Simulation summary

## orthorhombic molybdenum rhenium oxide MoReO5 in Amm2, no. 38
r²SCAN results
net magnetization: 0.00 μ_B/atom

## Cs2Ni3S4 in Fddd
r²SCAN results
net magnetization: 0.00 μ_B/atom

## tetragonal Cs6 O1 S2 in I4/m, no. 87
r²SCAN+rVV10 results
net magnetization: 0.00 μ_B/atom

## triclinic C2 Cd1 O6 Zn1 in P-1, no. 2
r²SCAN results
net magnetization: 0.00 μ_B/atom